Simulation summary

At the r²SCAN level, F on O's site next to La on Hf's site in monoclinic HfO2 [P21/c] (in its lowest form at each charge) (remark: the supercell may bias an open shell's anisotropy; not checked against measurements) shows a dE_f/dε_∥ ((001) biaxial strain, tension positive, charge state +1, EF = E_VBM) of -198 meV/% and a strain derivative of the defect formation energy under uniaxial tension along [100], charge state +1, Fermi level at the VBM of -17 meV/%.
According to r²SCAN, Hf on Si's site next to a vacancy of N in beta-Si3N4 [P63/m] (in its lowest form at each charge) (remark: the supercell may bias an open shell's anisotropy; not checked against measurements) has a slope of the defect formation energy versus biaxial strain in the (001) plane (tensile positive) for charge state 0 of -167 meV/%, a lowest slope of formation energy vs. tensile strain among defect orientations, uniaxial stress along [100], charge 0 of -60 meV/% and a maximum ∂E_form/∂ε over orientations, uniaxial tension along [100] with lateral relaxation, charge state 0 of -32 meV/%.